{"compound": "ZrCl4 on non-crystalline HfO2 with 6.7 F per nm²", "system": "coverage 0.84 per nm², intact", "method": "r2SCAN+rVV10", "remark": "one small patch, and a learned potential made the glass; the surface is metastable, as it has a lower form; a bond of the surface opens", "E_def(surface) [eV]": 2.06, "adsorbate strain energy (distortion/interaction analysis) [eV]": 1.08, "adsorbate-surface interaction energy E_int at the adsorbed geometry [eV]": -5.42, "nonlocal dispersion component of E_ads [eV]": -0.58, "ZPE change on adsorption [eV]": 0.03, "highest harmonic ν̃ of the adsorbate [cm^-1]": 484}
{"compound": "polar dissociation of an isolated CCl3O molecule to COCl2⁺ and Cl⁻ by electron impact", "system": "parent molecule: trichloromethoxy radical", "method": "CCSD(T)//ωB97X-D3(BJ)", "remark": "not checked against measurements", "thermodynamic threshold (T = 0 K) [eV]": 7.25}